First-principles data

Crystal	Space group	Case	Method	Remark	Result
hexagonal Ta2AlC	P6_3/mmc, No. 194	vacancy-assisted Cd migration, substituting for Al, as a complex with a vacant Al site	optB86b-vdW on r2SCAN geometries	the same calculation in r2SCAN missed its lab check; diffusion in real samples may be far faster	equilibrium-vacancy diffusion activation energy with μ_Al set to bulk Al 3.62 eV
α-cristobalite SiO2(101) with 4.9 single silanols per nm²	-	C atom (in C3H9O4Si; bonded to 3 H and Si) of the adsorbed product of the step O-SiHMe(OEt)* + O3 → O-SiMe(OEt)(OOOH)* (earlier: SiHMe(OEt)2 binds at O-H and loses OEt as EtOH), coverage 0.61 per nm²	PBEsol ΔSCF on r2SCAN+rVV10 geometries	its lab check passed, but had no case like this; the product may have lower forms	BE(C 1s) relative to E_vac of the surface prior to adsorption (single-line experimental calibration) 290.42 eV
Sc- and W-codoped o-HfO2 (Pca2₁), Sc at 12.5% and W at 6.25% of the cation sublattice	-	mechanically free, single SQS configuration Hf26Sc4W2O64, uniform polarization flip, spacer layers turn polar and polar layers turn into spacers	PBEsol	not checked against measurements; another path to the same state is lower	energy barrier for polarization reversal 55.7 meV per formula unit
(001) facet of monoclinic HfO2 hydroxylated to 7.6 bridging OH sites per nm²	-	band of the O-H stretch of hydrogen-bonded OH bonded to two Hf (the higher in wavenumber of 2 such; one mode per cell) at the reacting site after the step O-H* + MoO2Cl2 → O-MoO2Cl* + HCl, slab model with a cell area of 1.1 nm²	r2SCAN+rVV10	the product may have lower forms	average length of the bonds undergoing the stretching vibration 0.985 Å; longitudinal interatomic force constant (Cartesian IFC) of the bond 38.6 eV/Å²; H···O hydrogen bond distance 1.85 Å
amorphous mixed oxide of indium, gallium and zinc in the atomic proportions 1:4:1	-	Ga atom (with a share of the trapped electrons; neighbours O at 1.88, 1.93 and 2.01 Å; nearest metal Zn at 2.54 Å; 1.52 Å from the defect) at an O vacancy (charge 0; the missing O was bonded to 1 In, 2 Ga and 1 Zn; nearest metals Ga at 1.5 Å, Zn at 1.8 Å, In at 2.3 Å, Ga at 2.8 Å and Zn at 3.1 Å)	r²SCAN	not checked against measurements; a learned potential made the glass; with the core hole its sign may differ	initial-state contribution to the Ga 1s binding energy shift from the average over Ga atoms in the defect-free film 0.00 eV; defect-induced initial-state shift in the Ga 1s binding energy of the same atom -0.18 eV
antipolar o-HfO2 (Pbca) with 6.25% Ba cation substitution compensated by 3.12% vacancies on the O sublattice	-	epitaxially strained to the (001) plane of the polar phase at -2% biaxial strain, in its own lowest-energy orientation, single Hf30Ba2O62 SQS	LDA	not checked against measurements	relative energy (polar Pca2_1 film = 0) -54.7 meV per formula unit
first transition state for Si-N bond breaking in silicon nitride wet etching (cluster model Si(NHSiH3)(NH2)2-NH2, aqueous, H2O attack assisted by NH3)	-	3 further explicit waters, etchant at 1 mol/L, associative path; at this point: Si-O forms and H transfer	ωB97M-V/SMD//B3LYP-D4	-	Wiberg bond index of the Si–N bond to the leaving group 0.74; partial charge on the central Si from IAO population analysis 1.70 e; IAO-derived partial atomic charge on the N being displaced -0.99 e; forming-bond Si–O Wiberg index 0.34
amorphous In2O3	-	In atom (bonded to 6 O at 2.09 to 2.25 Å), defect-free, quenched sample 7	r²SCAN	such values missed their lab check, which had only other elements; a learned potential made the glass	C_Q (e²qQ/h) of ¹¹⁵In -118 MHz; η_Q 0.29
amorphous In-Ga-Zn oxide (In:Ga:Zn = 1:1:2)	-	O atom (bonded to 1 In, 1 Ga and 2 Zn; 3.27 Å from the defect) at interstitial H (charge +1; as a hydroxyl; nearest metals Zn at 2.4 Å, Zn at 2.4 Å, Zn at 2.5 Å, In at 2.7 Å and Zn at 2.8 Å)	r²SCAN	not checked against measurements; a learned potential made the glass; includes a lasting rearrangement of the glass; without the cell's charged background, about 0.2 eV higher per unit of positive charge; with the core hole its sign may differ	initial-state contribution to the O 1s binding energy shift from the average over O atoms in the defect-free film 0.03 eV; defect-induced initial-state shift in the O 1s binding energy of the same atom -0.59 eV
cubic BN (F-43m) with S on 1.56% of the N sites (1.3×10²¹ cm⁻³)	-	periodic array of neutral dopants, at the undoped r2SCAN lattice, no spin-orbit coupling	TASK on r2SCAN geometries	not checked against measurements	impurity scattering potential for electrons (rms matrix element times cell volume) at q = 1.74 Å⁻¹ and 0.00 eV from the conduction band edge 10 eV Å³
LiF(100)	-	ligand transfer F* + SiH2Cl2 → Cl* + SiH2FCl, which hands Cl to a top Li atom (originally bonded to 5 F), 1.18 nm² cell	r2SCAN+rVV10	not checked against measurements	adsorption energy of the reactant in the initial state, negative when bound -0.35 eV; net reaction energy including product desorption, relative to the separated reactants -0.16 eV; energy of reaction from the isolated reactants to the adsorbed products, without desorption -0.59 eV; ΔE_des of the gaseous product 0.43 eV
OH-terminated amorphous InGaZnO4 (6.9 OH nm⁻²)	-	band of the O-H stretch of hydrogen-bonded OH bonded to In and Zr (one mode per cell) at the reacting site before the step O-ZrCl3* + H2O → O-ZrCl2(OH)* + HCl (earlier: ZrCl4 binds at O-H and loses Cl as HCl), slab model with a cell area of 1.2 nm²	r2SCAN+rVV10	such values missed their lab check in r2SCAN+rVV10; one small patch, and a learned potential made the glass; other bonds also changed, which the equation doesn't show	harmonic vibrational frequency 2515 cm⁻¹; harmonic frequency with H replaced by D 1839 cm⁻¹